Calculated properties

Mg2ZnSn3O6 [Cm] | MACE-MPA-0 (machine-learned potential) (remark: without LO-TO splitting) | top zone-centre optical mode 520 cm⁻¹